First-principles data

Al2Ho5Ir2Sc3 (F-43m, cubic) was studied in r2SCAN, where its volume equals 23.6 Å³ per atom.